Calculated properties

An F atom (in C4F5; bonded to C; F-C 1.38 Å; one of 2 alike) of reacted hexafluorobutadiene (split into C4F5 (on Hf and O) and F (on Hf)) on pristine (-111) facet of m-HfO2 (adsorbed at an areal density of 0.76/nm²) was studied in HSE06 ΔSCF on r²SCAN+rVV10 geometries (remark: not checked against measurements; other products may be lower), where its core-level F 1s binding-energy shift (relative to F bonded to C in gaseous C4F6, 1.31 Å from its heavy neighbour) equals -2.75 eV.
The F_i-As_Si complex in elemental silicon-I (charge 0, atom: F with 1 Si at 1.78 Å, part of the defect) was studied in PBEsol ΔSCF on r²SCAN geometries (remark: such values missed their lab check, which had only other elements; one k-point can split like atoms by about 0.3 eV), where its core-level F 1s binding-energy shift (relative to interstitial F at charge +1) equals -3.35 eV.
Within HSE06 ΔSCF on r²SCAN+rVV10 geometries, an F atom (in C2F3O2; bonded to C; one of 2 alike) of reacted CF3COOH (split into C2F3O2 (on Al) and H (on O)) on clean α-Al2O3(0001) surface (adsorbed at an areal density of 0.73/nm²) (remark: not checked against measurements; other products may be lower) is found to have a core-level F 1s binding-energy shift (relative to F bonded to C in gaseous CF3COOH) of -0.58 eV.
Within HSE06 ΔSCF on r²SCAN geometries, F on O's site next to Zr on Si's site in alpha-quartz SiO2 (P3221) (charge -1, atom: F with 1 Zr at 1.99 Å and 1 O at 2.54 Å, part of the defect) (remark: such values missed their lab check, which had only other elements) is found to have a core-level F 1s binding-energy shift (relative to F on O's site at charge +1) of -7.56 eV.
Within RPBE ΔSCF on r²SCAN+rVV10 geometries, an F atom (bonded to Ru of the surface; one of 2 alike) of reacted F2 (split into 2 × F (on Ru)) on Ru(0001)-(2×2) with 0.25 ML of O in hcp sites (adsorbed at an areal density of 0.99/nm²) (remark: not checked against measurements; other products may be lower) is found to have a core-level F 1s binding-energy shift (relative to F bonded to F in gaseous F2, after adding the adsorbate-free surface's work function) of -9.57 eV.